Computed values

rev-vdW-DF2 predicts that orthorhombic TaVSe5 in Pmn21, No. 31 has a ΔE_mix vs. Pmmn V2Se5 and Pmmn Ta2Se5 of 5.417 meV per atom. TM predicts that monoclinic AlInB6N6P2 in C2, No. 5 (remark: doubtful: it includes the strain energy of another functional's geometry) has a formation energy per atom of -0.4 eV/atom. optPBE-vdW gives the (100) surface of Au4Cu3 in I4/mmm (7.3 Å film) (remark: doubtful: it includes the strain energy of another functional's geometry) a surface energy per unit area of 1.1 J m-2. rSCAN gives Sn2SiGeO8 in C2 (remark: doubtful: it includes the strain energy of another functional's geometry) a formation energy per atom of -1.9 eV/atom. r²SCAN gives a neutral vacant Au site (Vac_Au) (8-fold site) in rhombohedral Mg4Au3Cu in R-3m, No. 166 (supercell size: 32 atoms) an average outward displacement of the defect's nearest neighbors of -0.029 Å and a largest displacement of a host atom of 0.029 Å. PET-OMat-S+D3(BJ) (machine-learned potential) gives a neutral vacant S site (Vac_S) (next to 1 Cu, 1 Ga and 2 Mn) in triclinic CuMnGaS3 in P1, No. 1 (36-atom supercell, elemental reference states) an energy of formation of 3.0 eV. r²SCAN gives rhombohedral Ti9Ge2Te16 in R3m, No. 160 (widely separated impurity pair) (remark: doubtful: it includes the strain energy of another functional's geometry) a pairwise interaction energy ΔE_int (positive = repulsive) of 0.146 eV. r²SCAN gives a neutral Cu antisite on the Ag site (Cu_Ag) (next to 9 Ag and 3 Cu) in trigonal Ag8Cu in P-31m, No. 162 (supercell size: 27 atoms) an average outward displacement of the defect's nearest neighbors of -0.048 Å and a largest displacement of a host atom of 0.058 Å. r²SCAN gives a (100) film of Au2Cu8Si (about 13 Å thick (on the ordered crystal's own axes), with Ag for the outermost Au) a work function φ of 4.1 eV. rVV10 gives the neutral H interstitial (H_i) in trigonal CoTcCl6 in P-31m, No. 162 (24-atom supercell, elemental reference states) (remark: doubtful) an energy of formation of 0.4 eV. r2SCAN+D3(BJ)-ATM gives Au incorporated on the Ag sublattice (Au_Ag) (site 2 of 4) in triclinic silver metavanadate in P1, No. 1 (site fraction 1/8) (remark: doubtful: it includes the strain energy of another functional's geometry) a ΔE_sub of 1.2 eV. PBEsol+DMFT predicts that orthorhombic Pt4In7Fe in Amm2, No. 38 (pair arrangement: intermediate) has a largest persistent d-electron local moment in the paramagnet of 2.881 Bohr magnetons and a maximum equal-time d-shell moment of 2.996 Bohr magnetons.